Computed values

AlN, 2D form, +1.6% uniaxial strain along a shortest lattice vector, other dimensions held by DFT (LDA) -> calculated energy gap 2.88 eV
In6AlAs7 (Cm) by MACE-MPA-0 (machine-learned potential) (remark: without LO-TO splitting) -> ω_max(Γ) 328 cm⁻¹